We ran r2SCAN on Y2Nb2C3 [C2/m, No. 12] and found that its free-carrier plasma frequency is 3.14 eV, its root mean square (RMS) electron velocity on the Fermi surface is 3.81 ×10⁵ m/s, its ρλ is 20.5 ×10⁻¹⁶ Ω m², its lowest plasma frequency ωp is 2.05 eV, its largest intraband plasma frequency is 4.27 eV and its best-axis ρλ is 11.1 ×10⁻¹⁶ Ω m². We ran r2SCAN on Ti2RhSn [P4/mmm, No. 123] and found that its λ at the reflectance dip is 440 nm and its dip reflectivity R_dip is 43 %. We ran r2SCAN+rVV10 on Ag2SnSe2S [Cmc21, No. 36] and found that its EFG Vzz (Ag) is 4.44 ×10²¹ V/m², its Ag-site field-gradient asymmetry parameter is 0.53, its EFG Vzz (Sn) is -14.4 ×10²¹ V/m², its Sn-site field-gradient asymmetry parameter is 0.54, its EFG Vzz (Se) is 30.5 ×10²¹ V/m² and its Se-site field-gradient asymmetry parameter is 0.01. When Sc8RhGa3 [P63mc] is calculated with r2SCAN, the 450 nm reflectance is 46 %, the 550 nm reflectance is 53 %, the 633 nm reflectance is 52 % and the 650 nm reflectance is 53 %. When Zr10Al3Sb3 [P-62m] is calculated with r2SCAN, the free-carrier plasma frequency is 2.42 eV, the root mean square (RMS) electron velocity on the Fermi surface is 3.36 ×10⁵ m/s, the ρλ is 29.3 ×10⁻¹⁶ Ω m², the lowest plasma frequency ωp is 2.16 eV, the largest intraband plasma frequency is 2.87 eV and the best-axis ρλ is 21.9 ×10⁻¹⁶ Ω m². When BaCa2MgRh [P4/mmm, No. 123] is calculated with r2SCAN, the interband contribution to ε2 at 0.5 eV is 27, the interband contribution to ε2 at 0.75 eV is 23, the interband contribution to ε2 at 1 eV is 18, the interband contribution to ε2 at 1.25 eV is 15, the interband contribution to ε2 at 1.5 eV is 13 and the interband contribution to ε2 at 2 eV is 11. We ran r2SCAN+U on Ac2MnSnO6 [C2/m, No. 12] and found that its EFG Vzz (Mn) is -1.32 ×10²¹ V/m², its Mn-site field-gradient asymmetry parameter is 0.41, its absolute value of eQV_zz/h at the manganese nucleus is 10.5 MHz, its max. NQR freq. (Mn) is 3.05 MHz, its EFG Vzz (Ac) is -25.9 ×10²¹ V/m² and its Ac-site field-gradient asymmetry parameter is 0.81. We ran r2SCAN on Zr3NbN [Pm-3m] and found that its bare Drude plasma energy is 4.72 eV, its ħω of the lowest plasmon is 12.88 eV, its plasmonic quality factor −ε1/ε2 at 633 nm is 0.19, its solar absorptance of an opaque sample is 40 %, its visible transmittance T_vis at a film thickness of 10 nm is 23 % and its mean imaginary dielectric constant ε₂ due to interband transitions at wavelengths of 800 to 2500 nm is 37. We ran r2SCAN on ordered In0.375Ga0.625 [P4/mmm, No. 123] and found that its Ga–Ga nearest-neighbor distance is 2.88 Å and its In–In nearest-neighbor distance is 3.15 Å. When TiPt2Au [P4/mmm, No. 123] is calculated with r2SCAN, the bulk resistivity times mean free path along the axis where the product is largest is 26.3 ×10⁻¹⁶ Ω m². When C15H10N2OS [P-1, No. 2] is calculated with r2SCAN+rVV10 shifted to the HSE06 gap, the long-wavelength refractive index is 1.91, the optical dielectric constant is 3.64, the refractive index at 589 nm is 2.00, the long-wavelength birefringence is 0.454, the birefringence (λ = 589 nm) is 0.575 and the Abbe number Vd is 10. When strontium stannate [C2/c, No. 15] is calculated with r2SCAN (remark: elastically unstable), the single-crystal elastic constant C11 is 164 GPa, the single-crystal elastic constant C12 is 95.2 GPa, the single-crystal elastic constant C13 is 58.0 GPa, the single-crystal elastic constant C22 is 154 GPa, the single-crystal elastic constant C23 is 98.6 GPa and the single-crystal elastic constant C33 is 187 GPa. We ran r2SCAN on Ag3Au [I4/mmm] and found that its volume per atom is 17.3 Å3/atom. We ran r2SCAN on pyrite-type osmium ditelluride and found that its EFG Vzz (Te) is 30.4 ×10²¹ V/m² and its Te-site field-gradient asymmetry parameter is 0.00. We ran r2SCAN on CsPaN2 [R-3m] and found that its per-atom electron population of the occupied Cs(5p) states is 5.9, its centroid of the occupied Cs 5p PDOS (E_VBM = 0) is -9.41 eV, its per-atom electron population of the occupied Pa(6d) states is 2.0, its centroid of the occupied Pa 6d PDOS (E_VBM = 0) is -2.22 eV, its per-atom electron population of the occupied Pa(5f) states is 1.6 and its centroid of the occupied Pa 5f PDOS (E_VBM = 0) is -0.99 eV. We ran r2SCAN on TaCoRhZn [F-43m, No. 216] and found that its magnetization M is 0.00 μ_B/atom. We ran r2SCAN+rVV10 on Ag5Au2Te4 [C2/m, No. 12] and found that its interband contribution to ε2 at 3 eV is 12 and its interband contribution to ε2 at 5 eV is 8.3. When TaV2W3Mo6 [Cmmm, No. 65] is calculated with r2SCAN, the PDOS(EF) of tantalum 5d orbitals per eV per atom of Ta is 0.31, the PDOS(EF) of vanadium 3d orbitals per eV per atom of V is 0.49, the PDOS(EF) of tungsten 5d orbitals per eV per atom of W is 0.25 and the PDOS(EF) of molybdenum 4d orbitals per eV per atom of Mo is 0.31. When Sc7Ir2Se2 [Imm2, No. 44] is calculated with r2SCAN, the minimum scandium–iridium bond distance d_min is 2.62 Å and the minimum scandium–selenium bond distance d_min is 2.75 Å. We ran r2SCAN on LiPt(SO4)2 [C2/m, No. 12] and found that its effective hole mass parallel to b is 3.8 m_e and its mh* along a is 10 m_e. When CaMg2Pd [Cmcm, No. 63] is calculated with r2SCAN, the single-crystal elastic constant C44 is 20.9 GPa, the single-crystal elastic constant C55 is 29.6 GPa and the single-crystal elastic constant C66 is 27.0 GPa. We ran r2SCAN on Cs2SrThO4 [P2/m] and found that its hole mass along an axis tilted 2° from [10−1] is 0.62 m_e, its hole mass along an axis tilted 5° from [101] is 6.2 m_e and its effective hole mass parallel to b is 8.7 m_e. We ran r2SCAN on Zr6MnRu5 [Immm] and found that its average Bader charge of Zr is 1.50 e, its average Bader charge of Mn is -0.87 e and its average Bader charge of Ru is -1.62 e. We ran r2SCAN on CeNiScSe3 [Cmcm, No. 63] and found that its ΔHf is -1.67 eV atom⁻¹.